* orthorhombic TiGeO₄ (No. 30), on the lattice of SnGeO4: DFT-PBE lowest Γ-point phonon frequency excluding acoustic modes (imaginary reported as negative) 95.44 cm⁻¹, average ε∞ 6.422, mean long-wavelength refractive index 2.534
* cubic PdMg₂Li (No. 225): WC near-Fermi-level density of states (DOS, window half-width ≈ 0.2 eV) 0.400 states/eV per atom, ⟨vF⟩ 8.320 10⁵ m/s
* tetragonal Sn₃Pb₂BaO₉ (No. 123): SCAN electron band mass 0.25 m0
* cubic HfPbO₃: DFT-PBE heat of formation -2.57 eV atom⁻¹
* NaCd2 (Fd-3m): DFT-PBE volume per atom 25.7 A^3/atom
* trigonal GaAl₂NP₂ (No. 156), at 3 GPa: DFT-PBE volume per atom 17.1 A^3/atom
* rhombohedral GaIn₂BiO₆ (No. 146): DFT-PBE elastic Debye temperature θD 363.6 K
* tetragonal Ga₂CuAgSe₄ (No. 82), +1% biaxial strain in the (001) plane: DFT-PBEsol energy relative to the unstrained structure 0.969 meV/atom, mean in-plane stress (negative in compression) 0.676 GPa